zinc-blende GeSi, point defect P_Si, modeled as ordered, charge state q = +1 | PBEsol | distance between P and its 4 nearest Ge neighbours: 2.42 Å | P–Ge bond-stretching force constant (4 nearest Ge neighbours): 5.4 eV/Å²